{"compound": "4H-SiC", "space_group": "P63mc", "system": "aluminum on the silicon site complexed with a carbon vacancy (Al_Si–V_C), on the hexagonal site of C and the quasi-cubic site of Si, net spin 0 μB at charge +1 and 1 μB at charge 0, in a metastable form at charge +1", "method": "HSE06", "remark": "from an extrapolated curve; such barriers missed their lab check, and real ones can be far lower", "classical barrier to electron trapping by the defect in charge state +1, from configuration-coordinate curves [eV]": 0.59}
{"compound": "diamond cubic Si", "space_group": "Fd-3m", "system": "substitutional gold atom complexed with a silicon self-interstitial (Au_Si–Si_i), net spin 1 μB at charge 0 and 0 μB at charge -1, in a metastable form at charge 0", "method": "DD-r2SCAN", "remark": "it has rearranged away from the named sites; one charge is never the lowest (negative U); the carrier changes its orbital on the way; one vibration describes it poorly; such barriers missed their lab check, and real ones can be far lower", "classical barrier to electron trapping by the defect in charge state 0, from configuration-coordinate curves [eV]": 0.07, "Marcus activation energy for electron capture by the defect in charge state 0 [eV]": 0.02}